DFT results

| Crystal | Case | Theory | Remark | Result |
|---|---|---|---|---|
| the bcc Mo(110) / 15.5 O atoms per nm² / hcp Ru(0001) junction | listed from the bottom up, matched at 14:15 surface cells, strained by up to 1.4%, each crystal's close-packed rows turned from the last one's by 11° | LAK + Landauer transport | the same calculation in r2SCAN missed its lab check on sharp joins of pure metals; an idealized interface; a lower structure may exist | area-normalized resistance 4.97 fΩ m²; mean probability of electron backscattering into the lower Mo for incidence from that side 84.6 %; mean electron reflection probability for incidence from the upper Ru 89.6 %; area-normalised Landauer conductance, G/A 0.1752 ×10¹⁵ S/m² |
| bare TiN(100) | reaction Mo(PhEt)2 → C16H19Mo* + H* (by C-H scission, on the surface's metal atoms; Mo(PhEt)2 = bis(ethylbenzene)molybdenum) at a full inhibitor layer of butylphosphonic acid (bound by BuPO3H2 → PC4H10O3* + ½ H2; 5.6 per nm²), less one molecule per cell,, 1.78 nm² cell | r2SCAN+rVV10 | not checked against measurements; from a constrained structure, not a true saddle; its electronic state is in doubt | activation barrier from the adsorbed state 3.29 eV |